compound & symmetry & case & theory & remark & formation energy with Fermi level in mid gap [eV] \\
\hline
cubic magnesium zinc selenide (MgZn7Se8) & F-43m & Al_{Mg} defect, growth conditions giving the lowest defect formation energy & r2SCAN with HSE06 band edges & - & -0.56 \\
orthorhombic gallium aluminum nitride (Ga2AlN3) & Imm2 & Va_{Al} defect, growth conditions giving the lowest defect formation energy & r2SCAN with HSE06 band edges & - & 7.02 \\
tetragonal BaFGaO4Sr2 & I4/mcm & Va_{O} defect, growth conditions giving the lowest defect formation energy & r2SCAN with HSE06 band edges & further charges may be stable & 1.02 \\
monoclinic Al2Cu2S3Te & C2 & F_{S} defect, 4c site (0.25, 0.28, 0.74), most favorable growth conditions for this defect & r2SCAN with HSE06 band edges & - & 1.74 \\
tetragonal silver copper indium sulfide (AgCuIn2S4) & I-42m & F_{S} defect, growth conditions giving the lowest defect formation energy & r2SCAN with HSE06 band edges & - & 0.93 \\
Sr5V3O12F & P63/m & O vacancy, site 6h at 0.53 0.13 0.25, in the growth that favours it most & r2SCAN with HSE06 band edges & further charges may be stable & -0.87 \\
Ag3BO3 & R-3c & B vacancy, in equilibrium with the phases into which the crystal would decompose & r2SCAN with HSE06 band edges & - & 2.71 \\
orthorhombic Be2Cl6Te7 & Pnnm & O_{Cl} defect, Wyckoff position 8h (0.14, 0.15, 0.15), chemical potentials set by the host's decomposition phases & r2SCAN+rVV10 with HSE06 band edges & - & 1.87 \\